orthorhombic Ca₃MgO₄ [Cmmm, #65] / r2SCAN / bulk modulus: 125 GPa
monoclinic HgNd₂O₄ [C2/m, #12] / r²SCAN+rVV10 / bulk modulus: 113 GPa
tetragonal S₅Sn₄ [I4/m, #87] / r²SCAN+rVV10 / bulk modulus: 54 GPa
cubic perovskite KO₃Os / r2SCAN / bulk modulus: 213 GPa
FeSbTe [P21/c] / r²SCAN+rVV10 / bulk modulus: 110 GPa
spinel Al₂S₄Zn / r2SCAN / bulk modulus: 95 GPa
orthorhombic LiMn₂O₉P₂ [Pnma, #62] / r²SCAN+U / bulk modulus: 91 GPa
defect chalcopyrite Ga₂HgTe₄ / r²SCAN+rVV10 / bulk modulus: 34 GPa
monoclinic BiCsMo₂O₈ [P2/c, #13] / r2SCAN / bulk modulus: 37 GPa
WMo [Cmmm] / r2SCAN / bulk modulus: 297 GPa
RhAu7 [Fm-3m] / r2SCAN / bulk modulus: 163 GPa
ZrGe2 [Cmcm] / PBEsol / bulk modulus: 120 GPa
cubic Pd₃Se₄ [Fd3̄m, #227] / r2SCAN / bulk modulus: 96 GPa
tetragonal BaLi₂Te₂ [I4/mmm, #139] / r²SCAN+rVV10 / bulk modulus: 33 GPa
orthorhombic Hf₄N₂Zn [Cmcm, #63] / r²SCAN+rVV10 / bulk modulus: 197 GPa
orthorhombic Pb₂Pd₃Te [Cmcm, #63] / r2SCAN / bulk modulus: 93 GPa
TbZnSn2 [P4/nmm] / r2SCAN / bulk modulus: 68 GPa
hexagonal Ge₂Mn₆ScSn₄ [P6/mmm, #191] / r2SCAN / bulk modulus: 72 GPa
Y5Sc4GaGe3 [Cm] / r2SCAN / bulk modulus: 70 GPa
orthorhombic AsInSe [Pnma, #62] / r²SCAN+rVV10 / bulk modulus: 28 GPa
orthorhombic AgSn₂Te₃ [Immm, #71] / r2SCAN / bulk modulus: 50 GPa
NbNi2Al5 [I4/mmm] / r²SCAN+rVV10 / bulk modulus: 151 GPa
Sr3Al8 [Immm] / r2SCAN / bulk modulus: 47 GPa
orthorhombic AsBaPd₃ [Imma, #74] / r2SCAN / bulk modulus: 88 GPa